Simulation summary

SevenNet-l3i5 (machine-learned potential) predicts that InGaAl2O6 (Cm) (remark: doubtful: the cell and its end members may not have kept one structure) has a GaAlO3–InAlO3 mixing energy (Cm endmembers as reference) of -35.46 meV/atom.